Simulation summary

DFT-r2SCAN gives Ra₂PbCeO₆ (space group R-3) an energy separation to the next conduction band of 0.01 eV, an effective mass (holes) of 1.3 m0, a hole density-of-states effective mass of 9.4 m0, a valence band effective density of states Nv at 300 K of 7.2e+20 cm^-3 and an energy separation ΔE to the next valence band of 0.00 eV.